Simulation summary

Q: What does r2SCAN give for MgCN2 (space group Pnma) (remark: without LO-TO splitting)?
A: The top zone-centre optical mode is 2137 cm⁻¹.

Task: estimate the PET-OMat-S (machine-learned potential) result for Co2ZrHfAs2 (space group P-4m2) (remark: without LO-TO splitting).
Answer: top zone-centre optical mode 263 cm⁻¹

Task: estimate the LDA result for AgAuCl6 (space group P312) (+3.38% shear, axes [0001] and [1-100]) (remark: without LO-TO splitting).
Answer: top zone-centre optical mode 292 cm⁻¹

Q: What does r2SCAN give for HfPb2GeO8 (space group Immm) (remark: without LO-TO splitting)?
A: The top zone-centre optical mode is 761 cm⁻¹.

Task: estimate the HISS result for Co3Si (space group Pm-3m) (remark: without LO-TO splitting).
Answer: top zone-centre optical mode 321 cm⁻¹

Task: estimate the Stillinger-Weber (force field) result for Hg5Se2Te3 (space group R3m) (uniaxial strain ε = +0.75% along [1-100]) (remark: without LO-TO splitting).
Answer: top zone-centre optical mode 205 cm⁻¹

Q: What does PET-OMAD-S (machine-learned potential) give for Rb5Cs3Te4 (space group Pm) (remark: without LO-TO splitting)?
A: The top zone-centre optical mode is 97 cm⁻¹.

Q: What does WC give for PbCdN2 (space group I-42d) (remark: without LO-TO splitting)?
A: The top zone-centre optical mode is 514 cm⁻¹.

Task: estimate the PET-OMat-S (machine-learned potential) result for Ba2Cu3AgO4 (space group C2/m) (at 3 GPa) (remark: without LO-TO splitting).
Answer: top zone-centre optical mode 618 cm⁻¹

Task: estimate the PBEsol result for NbTaAsN (space group Pmm2) (remark: without LO-TO splitting).
Answer: top zone-centre optical mode 514 cm⁻¹

Task: estimate the PBEsol result for HfGe2Si3N8 (space group R-3m) (remark: without LO-TO splitting).
Answer: top zone-centre optical mode 894 cm⁻¹

Q: What does SevenNet-l3i5 (machine-learned potential) give for PbY2CdO6 (space group R3) (remark: without LO-TO splitting)?
A: The top zone-centre optical mode is 547 cm⁻¹.